Simulation summary

According to TPSS, a neutral selenium monovacancy (3-fold site) in a sheet of Mg2Al2S2Se3 (calculated in a cell of 36 atoms) has an electron affinity of 4.37 eV. At the r2SCAN+rVV10 level, a strontium peroxide(010) slab (C2/c) (5.7 Å thick layer) shows an electron affinity of 1.20 eV. According to HSE06, an InBSb2(11-20) slab (P3m1) (4.0 Å thick layer) (remark: doubtful: this k-mesh is coarse for a metal) has an electron affinity of 4.05 eV. According to r²SCAN, an Ag2AlF5(010) slab (Immm) (14.0 Å thick layer) has an electron affinity of 5.70 eV. According to HISS, an Y2Sc3GaN6(100) slab (C2/m) (20.6 Å thick layer) has an electron affinity of 1.83 eV. At the PBEsol level, a LiBa2CuP2(11-20) slab (P-6m2) (6.4 Å thick layer) shows an electron affinity of 2.59 eV. According to LDA, a Ba2SrS3(10-10) slab (P-3m1) (11.4 Å thick layer) has an electron affinity of 2.71 eV. At the HSE06 level, a BaCu2Se2(001) slab (Pnma) (10.6 Å thick layer) shows an electron affinity of 2.00 eV. At the r2SCAN+SOC level, vanadium on the niobium site in a sheet of niobium oxide dibromide (1 in every 8 substituted) shows an electron affinity of 4.73 eV. According to LDA, an In4GaN5(100) slab (Imm2) (6.9 Å thick layer) has an electron affinity of 4.88 eV. At the HSE06 level, a Be2HgZnSe4(010) slab (Cm) (9.7 Å thick layer) shows an electron affinity of 3.55 eV. At the r²SCAN level, a MoBiF6(10-10) slab (R-3) (4.9 Å thick layer) shows an electron affinity of 3.41 eV.